Calculated properties

| Crystal | Space group | Theory | Mean atomic volume [Å³ per atom] |
|---|---|---|---|
| SnIn<sub>3</sub>Cu<sub>2</sub>Ni<sub>2</sub> | Pmm2, no. 25 | PET-OMat-S (machine-learned potential) | 17.3 |